Computed values

According to WC, monoclinic FeNbTa2Zr2 (space group C2/m, monoclinic) (remark: doubtful: it includes the strain energy of another functional's geometry) has a ΔH_f of -0.11 eV/atom.
At the r2SCAN+D3(BJ) level, a neutral vacancy on the Se sublattice (site 3 of 5) in trigonal Hf2SSe5Sn (space group P3m1, trigonal) (36-atom cell) shows a computed maximum gap around the Fermi energy of 0.478 eV and a computed gap between the highest occupied and lowest unoccupied levels of 0.478 eV.
According to vdW-DF2, rhombohedral Cd4Cu6PdPt (space group R-3m, rhombohedral) has a computed energy gap of 0.00 eV.
At the PET-OMAD-S (machine-learned potential) level, the (101) facet of TlSe-type InKS2 (12.6 Å film) shows a γ_surf of 0.47 J m⁻².